Simulation summary

With r²SCAN, we obtain for tetragonal (P42/nmc) ZrO2 with La on 6.25% of the cation sites and compensating vacancies on 1.56% of the O sites (stress-free, one quasi-random Zr30La2O63 cell) (remark: not checked against measurements) a mean optical permittivity of 5.01.